Calculated properties

At the r²SCAN level, Nb3N2 (space group C2/m, No. 12) shows a bulk modulus B of 274 GPa.
At the r²SCAN level, the (011) surface of Sr2ZnWO6 (space group P21/c) (remark: perhaps lowered by a distortion) shows a surface energy of 1.05 J/m2.
At the r²SCAN level, ZrRa2S4 (space group I4/mmm, No. 139) shows a shear elastic modulus of 30 GPa and an elastic modulus of 77 GPa.
At the r2SCAN+rVV10 level, NbP (space group I4_1md, No. 109) shows a shear elastic modulus of 118 GPa and an elastic modulus of 296 GPa.
At the r²SCAN level, Fe3P (space group I-4, No. 82) shows a crystal elongation from the Wulff construction of 1.24, a particle flatness (Wulff model) of 1, a largest {hkl} Wulff area fraction of 61 %, a weighted surface energy γ̄ (Wulff shape) of 1.51 J/m2, an energy of formation of a 5 nm nanocrystal of -0.118 eV atom⁻¹ and a sphericity Ψ of the equilibrium particle shape of 0.88.
According to r²SCAN, a (114) slab of NiTi4C2 (space group I4/mmm, No. 139) has a work function Φ of 3.34 eV.
According to r²SCAN, Sc3FeO6 (space group R-3, No. 148) has a V/N of 11.5 Å^3/atom.
According to HSE06 (on a learned potential's structures, which DFT didn't relax again where its forces were small, with any size correction from that potential's own relaxations, and in HSE06's lattice), monoclinic NbAlO4 (remark: here with no correction for the supercell's size) has an Em(V_O) for 3D percolation (HSE06) of 1.93 eV.